DFT results

Cr2(CN2)3 in R-3c by r2SCAN meta-GGA => formation energy from the elements -0.27 eV/atom
TlIrS2 in R-3m by r2SCAN+rVV10 => formation energy from the elements -0.44 eV/atom